First-principles data

With r2SCAN, we obtain for niobium nitride (NbN) (space group Fm-3m) (stretched along [111] with all other stress components relaxed to a constant 4 GPa hydrostatic pressure, stress and strain in excess of their hydrostatic values) (remark: in r2SCAN the structure is unstable, or nearly so, even before it's strained) a strain enthalpy (at 60% tensile strain) of 2173.0 meV/atom.
With rev-vdW-DF2, we obtain for an ordered monolayer of the carboxylic acid C12H25NO2 (R-COOH → RCOO* + ½ H2, R = 11-aminoundecyl) on bare Ru(0001) (3.97 molecules per nm², 1 per cell) (remark: this kind of calculation missed its lab check; such changes were mostly too negative) a change in work function on coating of -2.59 eV.
Calculations on interstitial H near the interfaces of the Si(001)/SiO2/ZrO2 stack (interface 2, first SiO2/ZrO2 contact, site 2.1 Å inside a-SiO2, coordinated by 1 O at q = +1, by 1 Zr at q = -1) with r2SCAN (remark: one site in one model; shallow levels aren't counted) yield a stable charge with the Fermi level at the VBM of Si of 1 e and a stable charge with the Fermi level at the CBM of Si of -1 e.
With r2SCAN-D4//ωB97X-D3(BJ), we obtain for the gas-phase DEA channel YCl3(py) + e⁻ → YCl3⁻ + py (py: pyridine) (remark: not checked against measurements) a thermochemical threshold energy at 0 K of 0.03 eV.
Calculations on an O atom (bonded to 1 In, 1 Ga and 2 Zn; 3.05 Å from the defect) at an O vacancy (charge +2; the missing O was bonded to 1 In, 2 Ga and 1 Zn; nearest metals In at 2.0 Å, Ga at 2.3 Å, Zn at 2.4 Å, Ga at 2.4 Å and In at 2.7 Å) in non-crystalline In–Ga–Zn oxide with [In]:[Ga]:[Zn] = 1:3:2 with r2SCAN (remark: not checked against measurements; a learned potential made the glass; includes a lasting rearrangement of the glass; without the cell's charged background, about 0.2 eV higher per unit of positive charge; with the core hole its sign may differ) yield an initial-state O 1s binding-energy shift (relative to its element's mean in the defect-free film) of -0.06 eV and an initial-state O 1s binding-energy shift (relative to the same atom without the defect) of -0.34 eV.
With harmonic transition-state theory on rev-vdW-DF2, we obtain for the CH3C(CH2)NCCH3* → CH3CNC(CH2)CH2* + H* step on the (101) face of Al/Cu-terminated θ-CuAl2 (remark: this method missed its lab check on barriers) a log10 of the forward rate constant in s⁻¹ (200 °C) of 4.2, a log10 of the forward rate constant in s⁻¹ (300 °C) of 5.8, a log10 of the forward rate constant in s⁻¹ (400 °C) of 7.0 and a log10 of the backward rate constant in s⁻¹ (300 °C, per site at unit coverages) of 5.8.
With r2SCAN+rVV10, we obtain for Ba-Ta co-doped Pbcn ZrO2 (6.25 cat.% Ba, 12.5 cat.% Ta) (zero pressure, one Zr26Ta4Ba2O64 SQS) a mean Bader charge of Ta of 3.03 e, a mean Bader charge of Zr of 2.69 e, a mean Bader charge of Ba of 1.57 e and a mean Bader charge of O of -1.33 e.
With transition-state theory on PBEsol, we obtain for a single Ir adatom at a B step (with a triangular microfacet), with Co in every second site of its edge, of Ir(111) (remark: the same calculation in r2SCAN+rVV10 missed its lab check on barriers; the adatom is metastable, as it's lower once it enters or rearranges the surface; the added element's arrangement is assumed) a rate per path of descending the step by a hop (25 °C) of 28 s⁻¹, a rate per path of descending the step by a hop (100 °C) of 4200 s⁻¹, a rate per path of descending the step by a hop (250 °C) of 1.3e+06 s⁻¹ and a rate per path of descending the step by a hop (400 °C) of 3e+07 s⁻¹.
With RPBE//rev-vdW-DF2, we obtain for the reaction W(CH3)* → W* + CH3* on Si-terminated tetragonal WSi2(112) precovered with 4.8 CH per nm² (lateral cell area: 1.24 nm²) (remark: the layer rearranges into a higher form than its reference, and a lower one may exist; the surface itself rearranges; only an estimate, as no saddle converged) a reverse activation barrier from the separately adsorbed products of 1.79 eV.
Calculations on an O atom (bonded to 1 In and 2 Ga at 1.87 to 2.02 Å) in non-crystalline In–Ga–Zn oxide with [In]:[Ga]:[Zn] = 1:4:1 (defect-free quenched configuration #6) with HSE06 on r2SCAN geometries (remark: such values missed their lab check; a learned potential made the glass) yield a quadrupole coupling C_Q of ¹⁷O of 6.45 MHz.
Calculations on the aqueous cleavage of the Mo-O bond of MoO2(OH)-OMoO2OH (a cluster model of MoO3) by OH⁻ (3 further explicit waters, etchant at 1 mol/L, hydrolysis) with PBE0-D3(BJ)/SMD//B3LYP-D4 (remark: this method missed its lab check; the change with temperature is unreliable; the metal has fewer neighbors than in many solids, so may react far more easily than its film; the metal may hold too few waters; ωB97M-V's barriers on metals are below measured ones; forms with a further bridge, which can be much lower, were left out) yield a log10 of the Eyring rate per bond in s⁻¹ (80 °C, 1 mol/L of etchant) of 10.3.
With one-shot HSE06 on r2SCAN+rVV10 orbitals and geometries, we obtain for a freestanding (100)-oriented HfO2 thin film 6 cation layers thick, cut from the ferroelectric orthorhombic Pca2_1 phase (polar axis along c, 1×2 supercell, clean surfaces, 1 Be substituting for Hf in the second cation layer, 1 O vacancy, both per 51 Å² supercell) (remark: not checked against measurements) a solution energy (taking up wurtzite BeO and giving off monoclinic HfO2) of 1.222 eV per Be.
Calculations on SiC (space group P63mc) (B4 structure, tensile axis ∥ [0001], uniaxial stress state) with r2SCAN yield a transverse strain (perpendicular to the load and to [2-1-10], at 15% tensile strain) of -0.3 %, a transverse strain (perpendicular to the load and to [2-1-10], at 16.2% tensile strain) of -0.3 % and a transverse strain (perpendicular to the load and to [2-1-10], at 17.5% tensile strain) of -0.3 %.
Calculations on sulfur adatom on a single layer of InSe in vacuum, with no substrate with r2SCAN+rVV10 (remark: not checked against measurements) yield a binding energy of the free neutral atom to the sheet (positive if bound) of 1.83 eV.
With r2SCAN+rVV10//rev-vdW-DF2, we obtain for the reaction CH2CH* → CH2* + CH* on Co/Si-terminated CoSi2(110) (remark: not checked against measurements) a reaction energy (each species adsorbed separately) of -0.27 eV.
Calculations on the gas-phase abstraction Ru(acac)3 + CH3 → Ru(CH3C(O)CHC(CH2)O)(acac)2 + CH4 (acac: acetylacetonate) with transition-state theory with Eckart tunneling on ωB97M-V//ωB97X-D3(BJ) (remark: not checked against measurements) yield a log10 of the reaction probability per collision (100 °C, high-pressure limit) of -9.0, a log10 of the reaction probability per collision (200 °C, high-pressure limit) of -8.2, a log10 of the reaction probability per collision (300 °C, high-pressure limit) of -7.6 and a log10 of the reaction probability per collision (400 °C, high-pressure limit) of -7.2.